{"formula": "Cu2FeF6", "sg": "P2_1/c, no. 14", "xc": "r²SCAN+U", "heat of formation [eV per atom]": -2.07}